Computed values

Calculations on HfCl4 adsorbed on a full inhibitor layer of acetylacetone (enol) (bound by Hacac + NH2* → C5H7O2* + NH3; 3.4 per nm²), less one molecule per cell, on a-Si3N4 with 4.3 NH2/nm² and 4.3 NH/nm² (10 Pa gas pressure, 1.16 nm² cell) with transition-state theory on rev-vdW-DF2//r²SCAN+rVV10 (remark: not checked against measurements; one patch of a glass that a learned potential made; the slab has a lower form; with estimated vibrations) yield a base-10 logarithm of the equilibrium fractional coverage of the intact adsorbate at 250 °C, without reactions of -1.7. With transition-state theory on ωB97M-V//r²SCAN+rVV10, we obtain for (1-ethyl-1,4-cyclohexadiene)(ethylbenzene)ruthenium adsorbed on a full inhibitor layer of (dimethylamino)trimethylsilane (bound by SiMe3(NMe2) + H* → SiC3H9* + C2H7N; 2.8 per nm²), less one molecule per cell, on amorphous SiO2 with 4.1×10¹⁴ OH/cm² (10 Pa gas pressure, 1.45 nm² cell) (remark: not checked against measurements; one patch of a glass that a learned potential made; the slab has a lower form; with estimated vibrations) a base-10 logarithm of the equilibrium fractional coverage of the intact adsorbate at 250 °C, without reactions of -6.7. With transition-state theory on optB88-vdW//r²SCAN+rVV10, we obtain for tetrakis(ethylmethylamido)hafnium adsorbed on a full inhibitor layer of butanethiol (bound by BuSH → C4H9* + S* + ½ H2; 2.7 per nm²), less one molecule per cell, on clean W(110) (10 Pa gas pressure, 1.48 nm² cell) (remark: not checked against measurements; with estimated vibrations) a base-10 logarithm of the equilibrium fractional coverage of the intact adsorbate at 250 °C, without reactions of -3.9. Calculations on tetrakis(dimethylamido)hafnium adsorbed on a full inhibitor layer of methanesulfonic acid (bound by MeSO3H → CH3SO3* + ½ H2; 5.7 per nm²), less one molecule per cell, on bare Ru(0001) (1.57 nm² cell, gas at 10 Pa) with transition-state theory on optB88-vdW//r²SCAN+rVV10 (remark: not checked against measurements; the inhibitors move aside, over an unknown barrier; with estimated vibrations) yield a base-10 logarithm of the equilibrium fractional coverage of the intact adsorbate at 250 °C, without reactions of -3.6.